## FeF$_2$ (space group C2/m, No. 12), (110) surface, 9.2 Å thin film
HSE06 results
remark: not the ground state
maximum local spin moment: 3.598 μB

## KPtF$_6$ (space group R$\bar{3}$, No. 148)
SevenNet-0 (machine-learned potential) results
incompressibility: 17 GPa

## Cd$_2$ZnS$_2$Se (space group R3, No. 146), P$_{Se}$ (next to 4 Cd), on 1 of 4 sublattice sites
HSE06 results
energy of substitution: 2.63 eV

## V$_2$Mo$_3$Cr$_4$ (space group P$\bar{3}$m1, No. 164), (10$\bar{1}$0) surface, 7.3 Å thin film
HSEsol results
average DOS within approximately ±0.2 eV of the Fermi level: 0.596 states/eV per atom